Computed values

[WC] tetragonal Al4SbAs2P [No. 111]: volume = 24.1 Å³ per atom